According to PBEsol on HSE06 geometries, a W atom occupying a Zr lattice site in monoclinic zirconia (charge -1, spin 3/2, about C1 symmetry, nucleus: Zr with 7 O at 2.05 to 2.27 Å, 3.18 Å from the atom with the most spin) (remark: not checked against measurements) has a quadrupolar coupling constant of ⁹¹Zr of -19.6 MHz.
According to DD-PBE0 on HSE06 geometries, a H interstitial next to a La atom occupying a Hf lattice site in HZO (Pc) (polar orthorhombic phase, Hf and Zr in alternate (001) planes, charge -1, spin 1/2, about C1 symmetry, nucleus: Zr with 7 O at 2.03 to 2.30 Å, 3.53 Å from the atom with the most spin) (remark: not checked against measurements; this charge is never the stable one; the sign means little, as η is near 1) has a quadrupolar coupling constant of ⁹¹Zr of 21.8 MHz.